Zr<sub>6</sub>CoSn<sub>2</sub> [P-62m, #189]
functional: r2SCAN
energy liberated on incorporation of H<sub>2</sub>: 1.95 eV per molecule
relative mass taken up as H<sub>2</sub> in the first step: 0.20 %

Zr<sub>5</sub>AlSb<sub>3</sub> [P6<sub>3</sub>/mcm, #193]
functional: r2SCAN
energy liberated on incorporation of H<sub>2</sub>: 0.96 eV per molecule
relative mass taken up as H<sub>2</sub> in the first step: 0.36 %

Zr<sub>5</sub>GaSn<sub>3</sub> [P6<sub>3</sub>/mcm, #193]
functional: r2SCAN
energy liberated on incorporation of H<sub>2</sub>: 0.69 eV per molecule
relative mass taken up as H<sub>2</sub> in the first step: 0.69 %

CuHgO2 [I41/a], species: H2
functional: r2SCAN
energy liberated on incorporation of H<sub>2</sub>: 2.33 eV per molecule
relative mass taken up as H<sub>2</sub> in the first step: 0.68 %

CaIn<sub>2</sub>Bi<sub>2</sub> [P6<sub>3</sub>/mmc, #194], species: H2 H2O
functional: r²SCAN+rVV10
energy liberated on incorporation of H<sub>2</sub>: 0.28 eV per molecule
relative mass taken up as H<sub>2</sub> in the first step: 0.15 %
energy liberated on incorporation of H<sub>2</sub>O: 2.41 eV per molecule
relative mass taken up as H<sub>2</sub>O in the first step: 0.9 %

Eu<sub>2</sub>Pd<sub>5</sub>AuH [Pmmm, #47], species: H2
functional: r2SCAN
energy liberated on incorporation of H<sub>2</sub>: 0.49 eV per molecule
relative mass taken up as H<sub>2</sub> in the first step: 0.07 %

Zr<sub>6</sub>SiSb<sub>2</sub> [P-62m, #189], species: H2, start: crystal
functional: PBE
energy liberated on incorporation of H<sub>2</sub>: 1.30 eV per molecule
relative mass taken up as H<sub>2</sub> in the first step: 0.53 %

Zr<sub>5</sub>GaSb<sub>3</sub> [P6<sub>3</sub>/mcm, #193]
functional: r2SCAN
energy liberated on incorporation of H<sub>2</sub>: 0.60 eV per molecule
relative mass taken up as H<sub>2</sub> in the first step: 0.68 %